Simulation summary

| compound | case | theory | remark | result |
|---|---|---|---|---|
| amorphous Ga-Zn oxide (Ga:Zn = 1:1) | O atom (neighbours Ga at 1.90 Å (which has 3 O), Zn at 1.93 Å (3 O), Zn at 2.03 Å (4 O), Zn at 2.22 Å (6 O); 2.54 Å from the defect) at an O vacancy (charge +1; the missing O was bonded to 2 Ga and 2 Zn; nearest metals Ga at 1.8 Å, Ga at 1.8 Å, Zn at 2.3 Å, Zn at 2.4 Å and Zn at 3.5 Å) | LAK on r2SCAN geometries | a learned potential made the glass; this form is never the stable one in HSE06 | s-orbital spin population in the atom's PAW sphere 0.009 electrons; spin-up minus spin-down p occupancy of the atom's PAW sphere 0.085 electrons |
| indium gallium oxide (amorphous, 1 In per 1 Ga) | In atom (neighbours O at 2.08, 2.09, 2.21, 2.22, 2.23 and 2.34 Å; nearest metal In at 3.14 Å; 4.95 Å from the defect) at an O vacancy (charge +1; the missing O was bonded to 3 Ga; nearest metals Ga at 1.9 Å, Ga at 2.1 Å, Ga at 2.3 Å, Ga at 3.3 Å and In at 3.4 Å) | LAK on r2SCAN geometries | a learned potential made the glass; the structure isn't a minimum in HSE06; it may ionize in a larger cell; this form is never the stable one in HSE06 | s-orbital spin population in the atom's PAW sphere 0.004 electrons; spin-up minus spin-down p occupancy of the atom's PAW sphere 0.003 electrons; spin-up minus spin-down d occupation in the atom's PAW sphere 0.001 electrons |
| amorphous Ga-Zn oxide (Ga:Zn = 1:5) | Zn atom (neighbours O at 1.93, 1.94 and 2.00 Å; nearest metal Zn at 2.88 Å; 1.99 Å from the defect) at an O vacancy holding one H (charge 0; as H on metal; the missing O was bonded to 1 Ga and 3 Zn; nearest metals Ga at 1.7 Å, Zn at 2.0 Å, Zn at 2.0 Å, Zn at 2.2 Å and Zn at 3.1 Å) | LAK on r2SCAN geometries | a learned potential made the glass; this form is never the stable one in HSE06 | s-orbital spin population in the atom's PAW sphere 0.021 electrons; spin-up minus spin-down p occupancy of the atom's PAW sphere 0.038 electrons; spin-up minus spin-down d occupation in the atom's PAW sphere 0.016 electrons |
| amorphous 1:3:6 indium-gallium-zinc oxide | O atom (neighbours Zn at 1.90 Å (which has 3 O), Zn at 1.93 Å (3 O), Zn at 1.99 Å (4 O), Zn at 2.08 Å (4 O); H at 2.29 Å; 1.85 Å from the defect) at an O vacancy holding one H (charge 0; as H on metal; the missing O was bonded to 1 Ga and 3 Zn; nearest metals Zn at 1.6 Å, Zn at 1.7 Å, Zn at 1.8 Å, Zn at 3.5 Å and Zn at 3.5 Å) | r2SCAN | a learned potential made the glass; this form is never the stable one in HSE06 | s-orbital spin population in the atom's PAW sphere 0.005 electrons; spin-up minus spin-down p occupancy of the atom's PAW sphere 0.105 electrons |
| amorphous Ga2O3 | O atom (neighbours Ga at 1.87 Å (which has 4 O), Ga at 1.98 Å (5 O), Ga at 2.10 Å (6 O); 3.21 Å from the defect) at an O vacancy (charge +1; the missing O was bonded to 3 Ga; nearest metals Ga at 1.9 Å, Ga at 2.4 Å, Ga at 3.0 Å, Ga at 3.2 Å and Ga at 3.7 Å) | r2SCAN | a learned potential made the glass; this form is never the stable one in HSE06 | s-orbital spin population in the atom's PAW sphere 0.006 electrons; spin-up minus spin-down p occupancy of the atom's PAW sphere 0.043 electrons |
| amorphous In-Ga oxide (In:Ga = 3:1) | Ga atom (neighbours O at 1.81, 1.83 and 1.89 Å; nearest metal In at 2.97 Å; 1.86 Å from the defect) with the most spin in its sphere at an O vacancy (charge +1; the missing O was bonded to 3 In and 1 Ga; nearest metals Ga at 1.9 Å, In at 2.1 Å, In at 2.4 Å, In at 2.5 Å and In at 3.7 Å) | LAK on r2SCAN geometries | a learned potential made the glass; this form is never the stable one in HSE06 | s-orbital spin population in the atom's PAW sphere 0.054 electrons; spin-up minus spin-down p occupancy of the atom's PAW sphere 0.074 electrons; spin-up minus spin-down d occupation in the atom's PAW sphere 0.012 electrons |
| amorphous In-Ga-Zn oxide (In:Ga:Zn = 2:3:1) | Ga atom (neighbours O at 1.80, 1.87 and 2.09 Å; nearest metal Zn at 3.10 Å; 1.73 Å from the defect) with the most spin in its sphere at an O vacancy (charge +1; the missing O was bonded to 1 In and 2 Ga; nearest metals Ga at 1.7 Å, In at 2.1 Å, Ga at 2.3 Å, Ga at 3.2 Å and Ga at 3.7 Å) | HSE06 on r2SCAN geometries | a learned potential made the glass; this form is never the stable one in HSE06 | s-orbital spin population in the atom's PAW sphere 0.136 electrons; spin-up minus spin-down p occupancy of the atom's PAW sphere 0.112 electrons; spin-up minus spin-down d occupation in the atom's PAW sphere 0.004 electrons |
| amorphous InGaZnO4 | In atom (neighbours O at 2.04, 2.08, 2.14, 2.15 and 2.31 Å; nearest metal Ga at 2.97 Å; 2.53 Å from the defect) at an O vacancy holding two H (charge +1; as two H on metals; the missing O was bonded to 2 In, 1 Ga and 1 Zn; nearest metals Ga at 2.1 Å, In at 2.2 Å, Zn at 2.3 Å, In at 2.5 Å and Zn at 3.2 Å) | HSE06 on r2SCAN geometries | a learned potential made the glass; the structure isn't a minimum in HSE06; this form is never the stable one in HSE06 | s-orbital spin population in the atom's PAW sphere -0.002 electrons; spin-up minus spin-down p occupancy of the atom's PAW sphere -0.002 electrons; spin-up minus spin-down d occupation in the atom's PAW sphere 0.000 electrons |
| indium zinc oxide (amorphous, 1 In per 2 Zn) | In atom (neighbours O at 2.08, 2.10, 2.11 and 2.17 Å; H at 1.95 Å; nearest metal Zn at 2.98 Å; 1.95 Å from the defect) at an O vacancy holding two H (charge +1; as two H on metals; the missing O was bonded to 2 In and 2 Zn; nearest metals Zn at 1.9 Å, In at 2.1 Å, In at 2.3 Å, Zn at 3.0 Å and Zn at 3.4 Å) | LAK on r2SCAN geometries | a learned potential made the glass; this form is never the stable one in HSE06 | s-orbital spin population in the atom's PAW sphere -0.002 electrons; spin-up minus spin-down p occupancy of the atom's PAW sphere 0.000 electrons; spin-up minus spin-down d occupation in the atom's PAW sphere 0.001 electrons |
| indium zinc oxide (amorphous, 1 In per 3 Zn) | O atom (neighbours Zn at 2.00 Å (which has 5 O), Zn at 2.03 Å (4 O), Zn at 2.03 Å (5 O), In at 2.11 Å (5 O); 2.57 Å from the defect) at interstitial H (charge 0; as H on metal; nearest metals Zn at 1.7 Å, Zn at 2.1 Å, Zn at 2.5 Å, Zn at 2.8 Å and Zn at 3.1 Å) | LAK on r2SCAN geometries | a learned potential made the glass; the structure isn't a minimum in HSE06; this form is never the stable one in HSE06 | s-orbital spin population in the atom's PAW sphere 0.004 electrons; spin-up minus spin-down p occupancy of the atom's PAW sphere 0.095 electrons |
| amorphous 1:3:2 indium-gallium-zinc oxide | O atom (neighbours Ga at 1.89 Å (which has 4 O), Ga at 1.95 Å (3 O), In at 2.24 Å (6 O), In at 2.32 Å (6 O); 3.28 Å from the defect) at an O vacancy holding one H (charge 0; as H on metal; the missing O was bonded to 2 Ga and 1 Zn; nearest metals Ga at 1.7 Å, Zn at 1.9 Å, Ga at 1.9 Å, Ga at 2.9 Å and Zn at 3.5 Å) | r2SCAN | a learned potential made the glass; this form is never the stable one in HSE06 | s-orbital spin population in the atom's PAW sphere 0.008 electrons; spin-up minus spin-down p occupancy of the atom's PAW sphere 0.058 electrons |
| indium zinc oxide (amorphous, 5 In per 1 Zn) | In atom (neighbours O at 2.03, 2.08, 2.13, 2.19 and 2.29 Å; nearest metal In at 3.03 Å; 4.98 Å from the defect) at an O vacancy holding one H (charge 0; as H on metal; the missing O was bonded to 3 In and 1 Zn; nearest metals Zn at 2.1 Å, In at 2.1 Å, In at 2.2 Å, In at 2.4 Å and In at 3.4 Å) | r2SCAN | a learned potential made the glass; it may ionize in a larger cell; this form is never the stable one in HSE06 | s-orbital spin population in the atom's PAW sphere 0.001 electrons; spin-up minus spin-down p occupancy of the atom's PAW sphere 0.001 electrons; spin-up minus spin-down d occupation in the atom's PAW sphere 0.003 electrons |
| indium gallium oxide (amorphous, 2 In per 1 Ga) | Ga atom (neighbours O at 1.87, 1.88, 1.90 and 1.91 Å; nearest metal In at 3.14 Å; 4.4 Å from the defect) at an O vacancy (charge +1; the missing O was bonded to 4 In; nearest metals In at 2.1 Å, In at 2.2 Å, In at 2.3 Å, In at 2.7 Å and Ga at 3.6 Å) | LAK on r2SCAN geometries | a learned potential made the glass; this form is never the stable one in HSE06 | s-orbital spin population in the atom's PAW sphere 0.003 electrons; spin-up minus spin-down p occupancy of the atom's PAW sphere 0.003 electrons; spin-up minus spin-down d occupation in the atom's PAW sphere 0.001 electrons |
| amorphous In-Ga-Zn oxide (In:Ga:Zn = 5:1:6) | In atom (neighbours O at 2.01, 2.09, 2.12 and 2.18 Å; nearest metal Zn at 2.92 Å; 2.03 Å from the defect) at an O vacancy (charge +1; the missing O was bonded to 2 In, 1 Ga and 1 Zn; nearest metals Ga at 1.8 Å, In at 2.0 Å, Zn at 2.4 Å, In at 2.7 Å and In at 3.6 Å) | HSE06 on r2SCAN geometries | a learned potential made the glass; this form is never the stable one in HSE06 | s-orbital spin population in the atom's PAW sphere 0.028 electrons; spin-up minus spin-down p occupancy of the atom's PAW sphere 0.030 electrons; spin-up minus spin-down d occupation in the atom's PAW sphere 0.018 electrons |
| amorphous In-Ga-Zn oxide (In:Ga:Zn = 1:4:1) | H atom (neighbours Ga at 1.57 Å (which has 3 O), Zn at 1.66 Å (4 O); nearest O at 2.24 and 2.65 Å) at an O vacancy holding one H (charge 0; as H on metal; the missing O was bonded to 1 In, 2 Ga and 1 Zn; nearest metals Ga at 1.8 Å, Zn at 2.1 Å, In at 2.3 Å, Ga at 2.5 Å and Ga at 3.5 Å) | HSE06 on r2SCAN geometries | a learned potential made the glass; it may ionize in a larger cell; this form is never the stable one in HSE06 | s-orbital spin population in the atom's PAW sphere 0.002 electrons |
| indium gallium oxide (amorphous, 1 In per 5 Ga) | O atom (neighbours Ga at 1.93 Å (which has 4 O), Ga at 2.17 Å (6 O), In at 2.19 Å (6 O), In at 2.36 Å (6 O); 2.62 Å from the defect) at an O vacancy holding two H (charge +1; as H2; the missing O was bonded to 3 Ga; nearest metals Ga at 2.2 Å, Ga at 2.2 Å, Ga at 2.5 Å, In at 3.5 Å and Ga at 3.7 Å) | r2SCAN | a learned potential made the glass; it may ionize in a larger cell; this form is never the stable one in HSE06 | s-orbital spin population in the atom's PAW sphere 0.005 electrons; spin-up minus spin-down p occupancy of the atom's PAW sphere 0.041 electrons |
| amorphous 1:2:1 indium-gallium-zinc oxide | Zn atom (neighbours O at 1.92, 1.93, 1.94 and 1.99 Å; nearest metal Ga at 3.01 Å; 4.82 Å from the defect) at an O vacancy (charge +1; the missing O was bonded to 2 Ga and 1 Zn; nearest metals Zn at 1.8 Å, Ga at 1.9 Å, Ga at 2.3 Å, Ga at 2.9 Å and Ga at 3.6 Å) | LAK on r2SCAN geometries | a learned potential made the glass; this form is never the stable one in HSE06 | s-orbital spin population in the atom's PAW sphere 0.003 electrons; spin-up minus spin-down p occupancy of the atom's PAW sphere 0.003 electrons; spin-up minus spin-down d occupation in the atom's PAW sphere 0.003 electrons |
| amorphous Ga-Zn oxide (Ga:Zn = 2:1) | O atom (neighbours Ga at 1.82 Å (which has 3 O), Ga at 1.90 Å (4 O), Ga at 1.96 Å (5 O); 2.89 Å from the defect) at an O vacancy (charge +1; the missing O was bonded to 2 Ga and 1 Zn; nearest metals Ga at 1.9 Å, Zn at 2.0 Å, Ga at 2.2 Å, Ga at 3.2 Å and Ga at 3.5 Å) | HSE06 on r2SCAN geometries | a learned potential made the glass; this form is never the stable one in HSE06 | s-orbital spin population in the atom's PAW sphere 0.008 electrons; spin-up minus spin-down p occupancy of the atom's PAW sphere 0.069 electrons |
| indium gallium oxide (amorphous, 1 In per 2 Ga) | In atom (neighbours O at 2.10, 2.14, 2.19, 2.23, 2.28 and 2.41 Å; H at 2.05 Å; nearest metal Ga at 3.13 Å; 2.05 Å from the defect) at an O vacancy holding two H (charge +1; as two H on metals; the missing O was bonded to 1 In and 2 Ga; nearest metals Ga at 1.8 Å, In at 2.4 Å, In at 3.1 Å, Ga at 3.3 Å and Ga at 3.4 Å) | r2SCAN | a learned potential made the glass; this form is never the stable one in HSE06 | s-orbital spin population in the atom's PAW sphere -0.004 electrons; spin-up minus spin-down p occupancy of the atom's PAW sphere 0.000 electrons; spin-up minus spin-down d occupation in the atom's PAW sphere 0.007 electrons |
| gallium zinc oxide (amorphous, 5 Ga per 1 Zn) | Ga atom (neighbours O at 1.90, 1.91, 1.93, 1.95 and 1.96 Å; nearest metal Ga at 2.89 Å; 4.76 Å from the defect) at an O vacancy holding one H (charge 0; as H on metal; the missing O was bonded to 2 Ga and 1 Zn; nearest metals Ga at 1.9 Å, Ga at 2.0 Å, Zn at 2.3 Å, Ga at 3.2 Å and Ga at 3.3 Å) | LAK on r2SCAN geometries | a learned potential made the glass; it may ionize in a larger cell; this form is never the stable one in HSE06 | s-orbital spin population in the atom's PAW sphere 0.002 electrons; spin-up minus spin-down p occupancy of the atom's PAW sphere 0.000 electrons; spin-up minus spin-down d occupation in the atom's PAW sphere 0.000 electrons |
| amorphous 1:1:2 indium-gallium-zinc oxide | Zn atom (neighbours O at 1.87, 1.99, 2.02 and 2.03 Å; nearest metal Zn at 2.95 Å; 4.84 Å from the defect) at an O vacancy holding one H (charge 0; as H on metal; the missing O was bonded to 2 Ga and 1 Zn; nearest metals In at 1.9 Å, Zn at 2.2 Å, Ga at 2.7 Å, In at 3.0 Å and Ga at 3.1 Å) | LAK on r2SCAN geometries | a learned potential made the glass; it may ionize in a larger cell; this form is never the stable one in HSE06 | s-orbital spin population in the atom's PAW sphere 0.004 electrons; spin-up minus spin-down p occupancy of the atom's PAW sphere 0.003 electrons; spin-up minus spin-down d occupation in the atom's PAW sphere 0.003 electrons |
| amorphous In-Ga-Zn oxide (In:Ga:Zn = 3:1:1) | In atom (neighbours O at 2.08, 2.13, 2.14 and 2.15 Å; nearest metal Ga at 3.08 Å; 1.92 Å from the defect) at an O vacancy (charge +1; the missing O was bonded to 4 In; nearest metals In at 1.9 Å, In at 2.1 Å, In at 2.3 Å, In at 2.8 Å and Zn at 3.8 Å) | HSE06 on r2SCAN geometries | a learned potential made the glass; the structure isn't a minimum in HSE06; this form is never the stable one in HSE06 | s-orbital spin population in the atom's PAW sphere 0.035 electrons; spin-up minus spin-down p occupancy of the atom's PAW sphere 0.029 electrons; spin-up minus spin-down d occupation in the atom's PAW sphere 0.013 electrons |
| amorphous 1:1:4 indium-gallium-zinc oxide | O atom (neighbours Ga at 1.84 Å (which has 4 O), Zn at 1.91 Å (4 O), Zn at 1.98 Å (4 O); 2.44 Å from the defect) at interstitial H (charge 0; as H on metal; nearest metals Zn at 1.7 Å, Zn at 1.8 Å, Ga at 3.1 Å, Ga at 3.2 Å and Zn at 3.7 Å) | r2SCAN | a learned potential made the glass; the structure isn't a minimum in HSE06; this form is never the stable one in HSE06 | s-orbital spin population in the atom's PAW sphere 0.004 electrons; spin-up minus spin-down p occupancy of the atom's PAW sphere 0.097 electrons |
| indium zinc oxide (amorphous, 1 In per 5 Zn) | In atom (neighbours O at 2.13, 2.15, 2.18, 2.18, 2.22 and 2.24 Å; nearest metal Zn at 2.97 Å; 2.58 Å from the defect) at interstitial H (charge 0; as H on metal; nearest metals Zn at 1.7 Å, Zn at 2.2 Å, Zn at 2.6 Å, In at 2.6 Å and Zn at 2.6 Å) | HSE06 on r2SCAN geometries | a learned potential made the glass; this form is never the stable one in HSE06 | s-orbital spin population in the atom's PAW sphere -0.003 electrons; spin-up minus spin-down p occupancy of the atom's PAW sphere -0.003 electrons; spin-up minus spin-down d occupation in the atom's PAW sphere -0.001 electrons |
| amorphous In-Ga-Zn oxide (In:Ga:Zn = 2:1:1) | Zn atom (neighbours O at 1.96, 1.97, 2.00 and 2.04 Å; nearest metal Zn at 2.71 Å; 4.6 Å from the defect) at an O vacancy (charge +1; the missing O was bonded to 2 In and 1 Ga; nearest metals In at 1.9 Å, Ga at 2.2 Å, In at 2.2 Å, Zn at 3.8 Å and In at 3.9 Å) | r2SCAN | a learned potential made the glass; this form is never the stable one in HSE06 | s-orbital spin population in the atom's PAW sphere 0.001 electrons; spin-up minus spin-down p occupancy of the atom's PAW sphere 0.002 electrons; spin-up minus spin-down d occupation in the atom's PAW sphere 0.002 electrons |
| gallium zinc oxide (amorphous, 1 Ga per 2 Zn) | H atom (neighbours Zn at 1.66 Å (which has 3 O), Zn at 1.70 Å (3 O); nearest O at 2.62 and 2.67 Å) at an O vacancy holding one H (charge 0; as H on metal; the missing O was bonded to 4 Zn; nearest metals Zn at 1.7 Å, Zn at 2.0 Å, Zn at 2.3 Å, Zn at 2.7 Å and Zn at 3.2 Å) | r2SCAN | a learned potential made the glass; it may ionize in a larger cell; this form is never the stable one in HSE06 | s-orbital spin population in the atom's PAW sphere 0.001 electrons |